Calculated properties

## SrAl2Ge2 in P-3m1
PBEsol-1/2 results
offset of the smallest direct gap above the band gap calculated with PBEsol-1/2: 0.21 eV